Simulation summary

compound; space group; case; method; remark; isotropic component of the ¹⁷⁷Hf hyperfine tensor [MHz]; ¹⁷⁷Hf anisotropic hyperfine parameter b (A∥ = a + 2b) [MHz]
monoclinic HfO2; P21/c; Ca on Hf's site next to a vacancy of O, charge -1, spin 1/2, on the O site with 3 Hf at a mean 2.08 Å, about C1 symmetry, nucleus: Hf with 7 O at 2.04 to 2.25 Å, 3.38 Å from the atom with the most spin; DD-PBE0 on HSE06 geometries; "hardly checked against measurements for such a metal; the orbital term is left out, and may be large; the isotropic part lacks core polarization"; 18.1; 0.47